Computed values

According to HSE, Ta on Al's site near the interface of amorphous Al2O3 on amorphous InGaZnO4 (0.4 Å into the amorphous Al2O3 from interface 2, at a site bonded to 4 O, Fermi level at the VBM of amorphous InGaZnO4, against bcc Ta and fcc Al) (remark: one site in one model; includes a wider rearrangement of the stack; not converged with the cell's size; a hybrid's energy for a metal is a doubtful reference; not checked against measurements) has a formation energy (q = +2) of -4.82 eV.
According to HSE, Li on Ga's site in luzonite Ga3AlAs4 (P-43m) (an ordered alloy) has a maximum stable charge state, q_max of 0.00 e and a q_min (lowest stable charge state) of -2 e.
At the r²SCAN molecular dynamics level, a knocked-on oxygen atom in IGZO (layered Ga/Zn-ordered structure (b < a < c), PKA bonded to 2 Ga and 2 Zn, 182-atom supercell at 0 K, recoil along [1 -0.3 -0.75], 42° from aiming at a bonded neighbour, passing 0.3 Å from the O atom 2.6 Å ahead, one trajectory after a 24.8 eV recoil) (remark: may be off, as a trajectory didn't conserve energy well) shows a t(E_pot,max) of 138.8 fs, a PKA displacement magnitude Δr at maximum E_pot of 0.28 Å, a minimum Ga–Ga pair separation r_min attained in the simulation box of 2.77 Å, a minimum Ga–In pair separation r_min attained in the simulation box of 3.11 Å, a minimum Ga–O pair separation r_min attained in the simulation box of 1.48 Å and a minimum Ga–Zn pair separation r_min attained in the simulation box of 2.70 Å.
At the r²SCAN on HSE06 geometries level, S replacing N complexed with a N vacancy in wurtzite aluminum nitride (P63mc) (charge -1, spin 1/2, about C1 symmetry, nucleus: N with 4 Al at 1.86 to 1.97 Å, 4.7 Å from the atom with the most spin) (remark: in a test radical the isotropic part was over 25% off the all-electron value) shows an isotropic ¹⁴N hfcc of 22.6 MHz and a ¹⁴N anisotropic hyperfine constant b (A∥ = a + 2b) of 1.78 MHz.
According to ωB97M-V//r²SCAN+rVV10, the reaction Sc* + 3 F* + 2 iPrOH(g) → Sc vacancy + ScF(OiPr)2(g) + 2 HF(g) at a top Sc atom (originally bonded to 5 F) on ScF3(100) at its fivefold site (1.62 nm² cell) (remark: r2SCAN+rVV10 missed its lab check on which materials etch; includes a rearrangement of the surface; the vacancy's form may be peculiar to r2SCAN+rVV10) has an overall reaction energy, normalised to the number of atoms removed of 6.44 eV.
At the binary-encounter-Bethe (BEB) theory on G0W0 levels//ωB97X-D3(BJ) level, gaseous AlMe2(NHtBu) (name: (tert-butylamido)dimethylaluminium) (remark: this method missed its lab check) shows a maximum total ionisation cross section by electron impact of 24.2 Å².
According to HSE06 on r²SCAN+rVV10 geometries, a bilayer of GaSe-type Ga2SSe (S-Ga-Ga-Se from the bottom) on HfS2 in AbC BaaB stacking (stacking listed bottom to top, anions in uppercase, layers strained to a common in-plane lattice constant) (remark: not checked against measurements) has a valence-band maximum (VBM) energy referenced to the upper vacuum level, at a fraction 0.17 of the path from Γ to K of -6.388 eV, a layer 1 contribution to the VBM (layers counted from the bottom) of 11 %, a layer 2 contribution to the VBM (layers counted from the bottom) of 89 %, a CBM at M vs. vacuum (top surface) of -4.734 eV, a contribution of layer 1 from the bottom to the conduction band minimum of 100 % and a contribution of layer 2 from the bottom to the conduction band minimum of 0.00 %.
At the harmonic transition-state theory on RPBE//rev-vdW-DF2 level, HCOOH(ads) → HCO(ads) + OH(ads) on Cl-covered Ir(111), initial Cl coverage 7.8 atoms nm⁻² (cell cross-section 1.03 nm^2) (remark: the layer rearranges into a higher form than its reference, and a lower one may exist; the search may have missed a lower arrangement of the layer) shows a lg(k_fwd/s⁻¹) at 200 °C of -12.3, a lg(k_fwd/s⁻¹) at 300 °C of -8.4, a lg(k_fwd/s⁻¹) at 400 °C of -5.6, a log10 kb (s⁻¹ per site, unit coverages) at 300 °C of 5.7 and a common logarithm of the reaction probability per surface collision from the gas phase at 300 °C, layer blocking not included of -24.7.
According to r²SCAN, As at a substitutional site complexed with Pt at a substitutional site in c-silicon (net magnetization 1 μB (q = 0), 2 μB (q = -1)) (remark: the spin is unsure; one charge would lose its carrier to a band; this method missed its lab check) has a trap level Et − Ev (0/1−) of 0.78 eV and a trap depth Ec − Et (0/1−) of -0.01 eV.
At the PBEsol ΔSCF on HSE06 geometries level, an O atom (bonded to 1 H at 1.00 Å, 1 Ga at 1.86 Å and 2 Zn at 2.13 to 2.28 Å; bonded to the added H; 6.8 Å into the amorphous InGaZnO4 from the interface) at W on Ga's site with added H (charge +4; 6.8 Å into the amorphous InGaZnO4 from the interface) in a stack of a-SiO2/a-InGaZnO4 stack (remark: atoms' shifts narrowly missed their lab check; one small model of the interface; includes a wider rearrangement of the stack; an unsure alignment) shows an O 1s BE shift (reference: mean peak position inside the amorphous InGaZnO4, defect absent) of 2.40 eV, an initial-state component of the O 1s binding-energy shift, referenced to the average peak position inside the pristine a-InGaZnO4 of 1.83 eV and a total minus initial-state O 1s BE shift, both measured from the mean line inside the amorphous InGaZnO4 with the defect absent of 0.57 eV.
At the rev-vdW-DF2 with spin-orbit coupling level, a bilayer of WSiGeN4 (N-Si-N-W-N-Ge-N from the bottom) on WSiGeN4 (N-Ge-N-W-N-Si-N from the bottom) in AbBcBbA BcCaCcB stacking (sites lettered from the bottom, anions in capitals) (remark: not checked against measurements) shows a calculated electronic band gap of 1.47 eV.
According to harmonic transition-state theory on RPBE//rev-vdW-DF2, the decomposition of SiCl4* to SiCl3* + Cl* over silicon-terminated NbSi2(10-12) with preadsorbed bromine (6.5 atoms/nm²) (cell cross-section 1.53 nm^2) (remark: the surface itself rearranges; the layer rearranges into a higher form than its reference, and a lower one may exist; DFT didn't follow the whole path; may be too fast, as any rise to the separated fragments isn't counted; the reactant is unbound in this method, so this means little) has a lg(k_fwd/s⁻¹) at 200 °C of -28.1, a lg(k_fwd/s⁻¹) at 300 °C of -21.1 and a lg(k_fwd/s⁻¹) at 400 °C of -16.2.
According to rev-vdW-DF2//r²SCAN+rVV10, the removal of one surface atom as GeCl(g) on H-terminated Ge(110) (one H per top Ge atom) with 4.4 H per nm² replaced by Cl (1.36 nm^2 surface supercell) (remark: not checked against measurements; an upper bound) has a lowest removal energy found among the sites, with any ligands supplied by the surface of 3.67 eV.
According to r²SCAN, N at the O site near the SiO2-on-Al0.25Ga0.75N polar-face interfaces (interface 1, a-SiO2 on the metal face of Al0.25Ga0.75N(0001), 2.2 Å into the SiO2, site coordinated by 2 Si) (remark: one site in one model; includes a wider rearrangement of the stack; the same calculation in HSE06 missed its lab check) has an effective correlation energy U (negative for negative-U behavior), charge state +1 of 0.04 eV, an effective correlation energy U (negative for negative-U behavior), charge state 0 of 0.34 eV and an effective correlation energy U (negative for negative-U behavior), charge state -1 of 3.65 eV.
According to BEEF-vdW on rev-vdW-DF2 geometries, an ordered monolayer of the amine C8H19N (R-NH2 → RNH2*, R = octyl) on bare α-Al2O3(1-102) (remark: this kind of calculation missed its lab check) has a surface density that minimises the energy per molecule, of the two values 2.74 and 4.11 of 2.74 molecules/nm².
According to r²SCAN, an O atom (bonded to 3 In and 1 Zn; 3.39 Å from the defect) at interstitial H (charge -1; as H on metal; nearest metals Zn at 1.7 Å, In at 1.9 Å, In at 2.7 Å, In at 3.1 Å and In at 3.2 Å) in amorphous In-Zn mixed oxide with a molar In-to-Zn ratio of 2:1 (remark: such values missed their lab check; a learned potential made the glass; usually not the lowest form at this charge; the sign means little, as η is near 1) has a ¹⁷O C_Q of 2.06 MHz and a quadrupolar asymmetry of 1.
According to r²SCAN, Cd replacing Al in Al1 Mo3 (Pm-3n) has a QTAIM atomic charge q(Cd) of -0.40 e, a magnetic moment on the Cd atom of 0 Bohr magnetons, a defect relaxation volume of 4.6 Å3 and a shortest cadmium-molybdenum distance of 2.81 Å.
According to DD-PBE0 + transition-state theory with r²SCAN prefactors, interstitial H in amorphous In-Zn oxide (In:Zn = 1:2) (156-atom sample no. 6) (remark: a learned potential made the glass; the activation energy is too high, to judge by measurements) has a log10 D0 (cm²/s), q = +1, 100–400 °C of -0.5.
At the r²SCAN on HSE06 geometries level, Al replacing Si complexed with B replacing Si in β-silicon nitride (charge -1, spin 1/2, about Cs symmetry, nucleus: N with 1 B at 1.59 Å and 2 Si at 1.73 Å, 2.58 Å from the atom with the most spin, mean of 2 alike) shows an e²Qq/h (¹⁴N) of -2.48 MHz and a site spin magnetisation (Voronoi-cell integration) of 0.033 electrons.
At the binary-encounter-Bethe (BEB) theory on G0W0 levels//ωB97X-D3(BJ) level, gaseous Ru(NH2)2 (name: diamidoruthenium) (remark: not checked against measurements; a ground state's spin is unsure) shows a total electron-impact ionization cross section Q_ion(8 eV) of 0.125 Å², a total electron-impact ionization cross section Q_ion(10 eV) of 0.977 Å², a total electron-impact ionization cross section Q_ion(12 eV) of 2.24 Å², a total electron-impact ionization cross section Q_ion(15 eV) of 4.09 Å², a total electron-impact ionization cross section Q_ion(20 eV) of 6.92 Å² and a total electron-impact ionization cross section Q_ion(30 eV) of 10.5 Å².
At the DD-PBE0 on HSE06 geometries level, Hf on Zr's site next to Ta on Zr's site in monoclinic ZrO2 (P21/c) (charge 0, spin 1/2, about C1 symmetry) shows a spin population summed over all Hf atoms of 0.00 electrons, a spin population summed over all O atoms of 0.24 electrons, a spin population summed over all Ta atoms of 0.64 electrons and a spin population summed over all Zr atoms of 0.11 electrons.
According to HSE06-D3(BJ), the band of the O-H stretch of weakly hydrogen-bonded OH bonded to Si (one mode per cell) at the reacting site after the step O-HfCl3* + H2Se → O-HfCl2(SeH)* + HCl (earlier: HfCl4 binds at O-H and loses Cl as HCl) on alpha-cristobalite SiO2 (101) surface carrying 4.9 × 10¹⁴ single silanols/cm² (supercell cross-section 1.6 nm²) (remark: such values missed their lab check in r2SCAN+rVV10; the product may have lower forms) has a vibrational frequency in the harmonic approximation of 3508 cm-1.
At the r²SCAN level, Fe_i diffusion in C-type yttria (path: the lowest for long-range travel, charge +3) (remark: not checked against measurements) shows a migration barrier of 1.37 eV and a pressure derivative of the migration barrier, dE_m/dP of -2.3 Å3.
According to DD-PBE0 on HSE06 geometries, Ga replacing Hf complexed with Ti replacing Hf in ordered Hf0.5Zr0.5O2 (Pc) (spin-1/2 center of approximate C1 symmetry in the 0 charge state, polar o-phase, Hf and Zr ordered on alternate (001) planes) (remark: a lower, rearranged state exists) has a spin population summed over all Ga atoms of 0.00 electrons, a spin population summed over all Hf atoms of 0.00 electrons, a spin population summed over all O atoms of 1.05 electrons, a spin population summed over all Ti atoms of -0.03 electrons and a spin population summed over all Zr atoms of -0.01 electrons.